Cu4MnTe4 (I-42m), (114) surface | r2SCAN | γ_surf: 0.40 J m⁻²
Zn3InAlO6 (R3m), (11-23) face | r2SCAN (remark: may be polar) | γ_surf: 1.42 J m⁻²
YCo2B2C (I4/mmm), (112) surface | r2SCAN | γ_surf: 1.78 J m⁻²
Sc5O6 (C2/m), (11-1) face | r2SCAN | γ_surf: 1.32 J m⁻²